Simulation summary

AlIn (P4/mmm, tetragonal), (101)-oriented surface, 12.9 Å thick; GGA-PBE; density of electronic states g(E) within roughly 0.2 eV on either side of the Fermi level 0.467 states/eV per atom
TaVN2 (Imm2, orthorhombic), (100)-oriented surface, 7.2 Å thick; GGA-PBEsol; density of electronic states g(E) within roughly 0.2 eV on either side of the Fermi level 0.695 states/eV per atom
TlAs (F-43m, cubic); GGA-PBEsol (remark: doubtful); density of electronic states g(E) within roughly 0.2 eV on either side of the Fermi level 0.106 states/eV per atom
Ti2SiGe3 (C2, monoclinic); GGA-PBEsol; density of electronic states g(E) within roughly 0.2 eV on either side of the Fermi level 0.361 states/eV per atom
rutile-type WO2, (100)-oriented surface, 7.5 Å thick; GGA-PBE; density of electronic states g(E) within roughly 0.2 eV on either side of the Fermi level 0.413 states/eV per atom
HfWO4, slab model of the (010) surface, ~10 Å thick ({110} of the parent tetragonal lattice), outermost O replaced by Se; WC; density of electronic states g(E) within roughly 0.2 eV on either side of the Fermi level 0.634 states/eV per atom
CoCu3 (Pm-3m), (111) surface, 6.1 Å film; GGA-PBE; density of electronic states g(E) within roughly 0.2 eV on either side of the Fermi level 1.041 states/eV per atom; spin polarization P close to the Fermi level -71.56 %; maximum local spin moment 1.417 μ_B
rocksalt ZrN (Fm-3m, cubic), (001)-oriented surface, 6.8 Å thick; GGA-PBEsol; density of electronic states g(E) within roughly 0.2 eV on either side of the Fermi level 0.321 states/eV per atom
ZrTaCN (R3m, rhombohedral), (11-20)-oriented surface, 4.8 Å thick; GGA-PBE; density of electronic states g(E) within roughly 0.2 eV on either side of the Fermi level 0.481 states/eV per atom
FeB-type TiSi (Pnma, orthorhombic), (100)-oriented surface, 9.8 Å thick; r²SCAN; density of electronic states g(E) within roughly 0.2 eV on either side of the Fermi level 0.494 states/eV per atom
Pt2STe (P21/m); GGA-PBEsol; density of electronic states g(E) within roughly 0.2 eV on either side of the Fermi level 0.461 states/eV per atom
hexagonal VSi2, (0001)-oriented surface, 8.5 Å thick; r²SCAN; density of electronic states g(E) within roughly 0.2 eV on either side of the Fermi level 0.373 states/eV per atom; spin polarization P close to the Fermi level -12.84 %; maximum local spin moment 1.409 μ_B